We ran DD-RSH-CAM with spin-orbit coupling on defect chalcopyrite CdGa2Te4 (space group I-4) and found that its offset of the lowest direct gap above the band gap calculated with DD-RSH-CAM is 0.07 eV.